## Hf2FeIr2CoGa2 (space group P-4m2)
LDA results
maximum local spin moment: 0.833 μ_B

## SrGaAlSe4 (space group P4/nbm)
PBEsol results
formation energy: -1.1 eV per atom

## Cd2Sn2Se3Te (space group P4mm)
PBEsol results
density of electronic states g(E) within roughly 0.4 eV on either side of the Fermi level: 0.213 states/eV per atom

## MoAl12 (space group Im-3), Ti_{Al}, 4.17% Ti
r2SCAN results
density of electronic states g(E) within roughly 0.4 eV on either side of the Fermi level: 0.373 states/eV per atom

## Pd3Te2 (space group Cmcm)
PBEsol+DMFT results
largest local d moment surviving at long times in the paramagnet: 0.036 μ_B
largest instantaneous d-shell magnetic moment: 0.734 μ_B
mass enhancement m*/m: 1.040

## Fe3Co2Pt3Ni4 (space group Pm), V_{Ni}^0 (next to 3 Co, 4 Fe, 3 Ni and 2 Pt), 24-atom cell
HSE06 results
density of electronic states g(E) within roughly 0.4 eV on either side of the Fermi level: 0.280 states/eV per atom
spin polarisation in the vicinity of the Fermi level: -26.72 %
maximum local spin moment: 3.518 μ_B

## magnesium telluride (MgTe), (010) film, about 14 Å thick
HSE06 results
calculated VBM–CBM gap: 3.3 eV

## Fe3Al5 (space group P4/mmm), (110) surface, 4.1 Å film
PBEsol results
density of electronic states g(E) within roughly 0.2 eV on either side of the Fermi level: 0.689 states/eV per atom
spin polarisation in the vicinity of the Fermi level: -57.51 %
maximum local spin moment: 2.015 μ_B

## D024 TiPd3 (space group P63/mmc), W substituting for Pd (site 2 of 2), 1 in 36
r2SCAN+D3(BJ) results
remark: doubtful: the average over energy may be far from the value at the Fermi level itself, and can even change the other way
density of electronic states g(E) within roughly 0.4 eV on either side of the Fermi level: 0.404 states/eV per atom

## HfZrVS6, sheet
PBEsol results
maximum local spin moment: 0.928 μ_B

## In3Al2Sb5 (space group Cm), Al_{In}^0 (site 1 of 2), 30-atom cell, from the pure elements
HSE06 results
remark: doubtful: it includes the strain energy of another functional's geometry
E_f: -0.1 eV

## pyrochlore lutetium titanate (space group Fd-3m)
PBEsol results
formation energy: -3.3 eV per atom

## Ti5B6 (space group Cmmm), W_{Ti} (site 3 of 3), 1 in 20
MS-B86bl results
remark: doubtful: the average over energy may be far from the value at the Fermi level itself, and can even change the other way
density of electronic states g(E) within roughly 0.4 eV on either side of the Fermi level: 0.402 states/eV per atom

## B2 ScAg (space group Pm-3m), (110) face, 7.2 Å film
r2SCAN results
density of electronic states g(E) within roughly 0.2 eV on either side of the Fermi level: 1.024 states/eV per atom

## Sr4RhAg2 (space group C2/m), (110) face, 8.8 Å film
PBEsol results
work function: 2.5 eV

## WV2IrO8 (space group Imm2), (100) surface, 9.8 Å film
HSE06 results
density of electronic states g(E) within roughly 0.2 eV on either side of the Fermi level: 0.053 states/eV per atom
spin polarisation in the vicinity of the Fermi level: -61.95 %
maximum local spin moment: 1.592 μ_B